{"compound": "La4NiPt3Bi4", "space_group": "P-43m", "method": "HISS+SOC", "mixing energy relative to LaNiBi and LaPtBi in the F4̄3m structure [meV atom⁻¹]": 7.439}
{"compound": "La2NiPtBi2", "space_group": "P-4m2", "method": "HSE06 hybrid DFT", "remark": "doubtful: it includes the strain energy of another functional's geometry", "mixing energy relative to LaNiBi and LaPtBi in the F4̄3m structure [meV atom⁻¹]": 12.53}